Simulation summary

OH-terminated amorphous HfO<sub>2</sub> (6.7 OH nm⁻²), reaction [C6H5FN]* + HfCl4 → Cl* + [C6H5FN]HfCl3 at a full inhibitor layer of FC6H4NH2 (bound by FC6H4NH2 + OH* → C6H5NF* + H2O; 3.3 per nm²), 1.19 nm² periodic slab model by HSE06-D3(BJ)//r2SCAN+rVV10 (remark: not checked against measurements; in the adsorbed product the ligand only bridges to the surface; one patch of a glass that a learned potential made) => ΔE, separated reactants → adsorbed products -0.63 eV
OH-terminated amorphous SiO<sub>2</sub> (4.1 OH nm⁻²), reaction O-[C3H9Si]* + AlH3(NMe3) → O-AlH2(NMe3)* + [C3H9Si]H (AlH3(NMe3) = trihydrido(trimethylamine)aluminium) at a full inhibitor layer of (dimethylamino)trimethylsilane (bound by SiMe3(NMe2) + H* → SiC3H9* + C2H7N; 2.8 per nm²), 1.45 nm² periodic slab model by HSE06-D3(BJ)//r2SCAN+rVV10 (remark: not checked against measurements; one patch of a glass that a learned potential made; the slab has a lower form) => transition-state energy relative to the separated reactants 0.58 eV, activation energy from the adsorbed state 1.06 eV, ΔE, separated reactants → adsorbed products -0.52 eV, net reaction energy with reactants and products at infinite separation -0.48 eV
pristine W(110), HfCl4 adsorbed on a full inhibitor layer of 1,2-ethanedithiol (bound by ethanedithiol → C2H5S2* + ½ H2; 3.4 per nm²), less one molecule per cell,, 1.48 nm² supercell, gas pressure 10 Pa by transition-state theory on rev-vdW-DF2//r2SCAN+rVV10 (remark: not checked against measurements; with estimated vibrations) => log10(θ) at adsorption-desorption equilibrium for the intact molecule, 250 °C, reactions ignored 0.0
pristine (100) surface of TiN, reaction [C3H4F3S]* + Ru(EtCp)2 → EtCp* + [C3H4F3S]Ru(EtCp) (Ru(EtCp)2 = bis(ethylcyclopentadienyl)ruthenium) at a full inhibitor layer of CF3C2H4SH (bound by CF3C2H4SH → C3H4SF3* + ½ H2; 5.6 per nm²), 1.78 nm² supercell, gas pressure 10 Pa by transition-state theory on rev-vdW-DF2//r2SCAN+rVV10 (remark: not checked against measurements; from a constrained structure, not a true saddle; the final products' energy is unknown; with estimated vibrations) => log10(r<sub>net</sub> / s⁻¹) per site at 150 °C, competing reactions neglected -146.1, log10(r<sub>net</sub> / s⁻¹) per site at 250 °C, competing reactions neglected -118.4, log10(r<sub>net</sub> / s⁻¹) per site at 350 °C, competing reactions neglected -99.5